crystal & symmetry & system & theory & remark & workfunction [eV] & experiment \\
\hline
tetragonal Hf3Si2(101) & No. 127 & 4.8 Å slab & DFT (r2SCAN) & - & 3.74 & - \\
tetragonal CuGe2PdSr(100) & No. 119 & 4.3 Å slab & DFT (PBEsol) & - & 3.62 & - \\
Ni8InSn2 & Immm & (001) surface, 10.9 Å film & DFT-LDA & - & 4.92 & - \\
trigonal Cu7Ni2(10-10) & No. 162 & 15.0 Å slab & DFT (r2SCAN) & - & 4.36 & - \\
YScIn2N4 & P21/m & (010) surface, 8.3 Å film & DFT (PBEsol) & - & 3.98 & - \\
hexagonal OSc3(11-20) & No. 182 & 8.4 Å slab & hybrid DFT (HSE06) & - & 2.93 & - \\
Ca3Cu4Si2 & C2/m & (010) surface, 6.0 Å film & AM05 & - & 3.04 & - \\
cubic CaF6In(001) & No. 225 & 4.3 Å slab & DFT-LDA & doubtful & 9.20 & - \\
tetragonal Ga4NiTi5(110) & No. 123 & 7.8 Å slab & HISS & - & 4.23 & - \\
Pt2NiGe4 & R-3m & (11-20) surface, 3.9 Å film & DFT (r2SCAN) & doubtful: the cells may differ in a second way, such as a distortion that only some of them made, so their differences needn't come from the stated change & 4.69 & - \\
monoclinic Mo2Nb6Ta(100) & No. 12 & 4.9 Å slab & HSEsol & - & 3.55 & - \\
YGe3 & Cmcm & (110) surface, 3.9 Å film & HISS & - & 3.29 & - \\
HfMoSb4 & Cm & (010) surface, 5.4 Å film & DFT-LDA & - & 4.50 & - \\
rhombohedral AgPd4(10-11) & No. 166 & 7.1 Å slab & hybrid DFT (HSE06) & - & 4.86 & - \\
orthorhombic ordered Sn0.25Ge0.75(010) & No. 44 & slab thickness 20.5 Å, H-passivated & DFT (PBEsol) & - & 4.33 & - \\
tetragonal Au2BaInSn(110) & No. 129 & 9.8 Å slab & DFT (PBEsol) & - & 3.75 & - \\
hexagonal CoCu2Ni(11-20) & No. 187 & 3.7 Å slab & DFT (r2SCAN) & - & 4.42 & - \\
cubic HfRhRuZr(110) & No. 216 & 6.9 Å slab & hybrid DFT (HSE06) & - & 4.25 & - \\
cubic Co(111) & No. 225 & 18.0 Å slab & DFT (PBEsol) & - & 5.16 & Co (fcc, Fm-3m): work function 5 eV \\
monoclinic CeRuSn(001) & No. 12 & 9.6 Å slab & DFT (r2SCAN) & - & 4.15 & - \\
monoclinic N2VZr2(110) & No. 12 & 16.4 Å slab & r2SCAN+SOC & - & 2.88 & - \\
tetragonal RuTa5(110) & No. 123 & 4.5 Å slab & rev-vdW-DF2 & - & 4.77 & - \\
SrY3In2 & Pmc21 & (110) surface, 9.3 Å film & DFT (r2SCAN) & - & 3.38 & - \\
cubic Al2Hf6N(111) & No. 225 & 20.1 Å slab & r2SCAN+SOC & - & 4.27 & - \\
tetragonal Al2TiV(110) & No. 123 & 9.6 Å slab & TM & - & 4.17 & - \\
tetragonal Ge2Mn(100) & No. 140 & 11.7 Å slab & DFT-LDA & - & 4.77 & - \\
monoclinic Au4La3Sn2(010) & No. 12 & 7.0 Å slab & DFT (r2SCAN) & - & 3.68 & - \\
hexagonal AuInLu(10-10) & No. 189 & 20.0 Å slab & vdW-DF2 & - & 4.13 & - \\
rhombohedral CCrTi(11-20) & No. 160 & 5.9 Å slab & DFT-LDA & - & 3.31 & - \\
rhombohedral CrV4(10-11) & No. 166 & 3.4 Å slab & r2SCAN+rVV10 & - & 3.76 & - \\
tetragonal Sc4Se3Si(100) & No. 139 & 5.4 Å slab & DFT (PBEsol) & - & 3.62 & - \\
Hf3PdRu2 & - & (101)-oriented film, ≈12-Å-thick layer, film plane {310} in the underlying cubic frame, outermost Ru exchanged for Fe & HSE12s & doubtful & 3.84 & - \\